Computed values

compound, space group, system, theory, result
RuW4Ta5 (110) surface, P4/mmm, 4.5 Å film, r2SCAN, E_vac − EF 4.6 eV
CdHgS2, R-3m, "(10-10) surface, 5.9 Å film", HSE06, calculated direct band gap 1.030 eV